compound & system & theory & remark & result \\
\hline
interstitial H near the SiO$_{2}$/Si$_{0.75}$Ge$_{0.25}$(110) interface, with the Si$_{0.75}$Ge$_{0.25}$ strained to Si & 0.1 Å into the Si0.75Ge0.25 from interface 2, bonded to 1 O at charge +1, bonded to 1 Si at charge -1 & r2SCAN meta-GGA & one site in one model; its depth differs with its charge; the same calculation in HSE06 missed its lab check & thermodynamic charge-state transition energy (+1/-1) from the valence band top of Si$_{0.75}$Ge$_{0.25}$ 0.26 eV \\
amorphous InGaZnO_x (In/Ga/Zn molar ratio 2/1/1) & In atom (bonded to 6 O at 2.07 to 2.63 Å), defect-free quenched configuration #5 & r2SCAN with semicore states & such values missed their lab check, which had only other elements; a learned potential made the glass & ¹¹⁵In NQCC (C_Q) -227 MHz \\